Computed values

According to r2SCAN, Eu2LuS3 [P-3m1] has a cell volume per atom of 22.9 Å³/atom.

According to r2SCAN, intermetallic YNi<sub>4</sub>Zn [P-6m2] has a cell volume per atom of 13.7 Å³/atom.

According to r2SCAN, radium silver scandium oxide (Ra<sub>2</sub>AgScO<sub>4</sub>) [P4/mmm] has a cell volume per atom of 18.5 Å³/atom.

At the r2SCAN level, cerium aluminum carbide (CeAl<sub>4</sub>C<sub>4</sub>) [I4/m] shows a cell volume per atom of 12.3 Å³/atom.